Calculated properties

Calculations on LaTiPt2Ge2 in #164 with rev-vdW-DF2 yield a density of states within about 0.2 eV of the Fermi level of 0.682 states/eV per atom. With r²SCAN, we obtain for MgPbSn2Te4 in P2/m (+4.5% biaxial strain in the (001) plane, other dimensions held) a theoretical smallest direct gap of 0.735 eV.